First-principles data

## Sn3RuSr (space group I4mm, No. 107)
HSE results
density of states within about 0.2 eV of the Fermi level: 0.602 states/eV per atom

## IrCa3C4 (space group C2/m, No. 12)
AM05 results
density of states within about 0.2 eV of the Fermi level: 0.239 states/eV per atom

## MnAl (space group Pm-3m)
GGA-PBEsol results
density of states within about 0.2 eV of the Fermi level: 1.065 states/eV per atom
mean Fermi velocity: 2.594 10⁵ m/s
spin polarisation near the Fermi level: -83.55 %
largest spin moment on one atom: 1.835 μB
lab value: MnAl (τ, P4/mmm): ordered moment 1.94 μB (for Mn)

## Mg2NiRh (space group P4/mmm, No. 123)
HSE results
density of states within about 0.2 eV of the Fermi level: 0.276 states/eV per atom
mean Fermi velocity: 7.020 10⁵ m/s
shear modulus (Hill average): 62.86 GPa
Young's modulus (Hill average): 158.9 GPa
elastic constant C11: 199.7 GPa
elastic constant C12: 50.40 GPa

## beta-WB
r²SCAN results
density of states within about 0.2 eV of the Fermi level: 0.373 states/eV per atom
mean Fermi velocity: 7.017 10⁵ m/s
shear modulus (Hill average): 208.3 GPa
Young's modulus (Hill average): 523.9 GPa
Poisson's ratio (Hill average): 0.257
longitudinal speed of sound in a polycrystal: 6.397 km/s
lab value: Young's modulus 608 GPa (β, orthorhombic Bf CrB-type)

## TaGe2 (space group P4/nmm, No. 129)
WC results
density of states within about 0.2 eV of the Fermi level: 0.377 states/eV per atom

## AlInTiY (space group P4mm, No. 99)
GGA-PBEsol results
remark: not the ground state
density of states within about 0.2 eV of the Fermi level: 0.789 states/eV per atom
mean Fermi velocity: 2.527 10⁵ m/s
spin polarisation near the Fermi level: 6.70 %
elastic constant C11: 76.09 GPa
elastic constant C12: 94.13 GPa
elastic constant C13: 68.32 GPa

## Pd8TeS (space group P-4, No. 81)
r²SCAN+SOC results
density of states within about 0.2 eV of the Fermi level: 0.459 states/eV per atom